Simulation summary

Hf2Ta3Nb2C7 (space group R-3m), Mn substituting for Nb, 16.7% Mn
functional: DFT-PBEsol
electronic DOS in a window of about ±0.4 eV centered on the Fermi energy: 0.308 states/eV per atom
spin polarization ratio near the Fermi energy: 0.48 %
net μ_spin per cell: 2.384 Bohr magnetons
max. atomic spin moment ms: 2.180 Bohr magnetons